Q: What does r2SCAN+rVV10 give for a surface Ge atom (bonded to 2 Si and Ge, and to Ti of the adsorbate; 0.3 Å below the adsorbate-free surface's top heavy atom; one of 2 alike) beside reacted TiCl4 (split into Cl3Ti (on Ge and Si) and Cl (on Si)) on clean Si0.5Ge0.5(100)-p(2×2) with buckled dimers (coverage 0.82 per nm²) (remark: one random arrangement of the alloy; other products may be lower)?
A: The shortest bond length Ge-Si is 2.43 Å, the longest bond length Ge-Si is 2.49 Å, the bond length Ge-Ge is 2.51 Å and the bond length Ge-Ti (to the adsorbate) is 2.67 Å.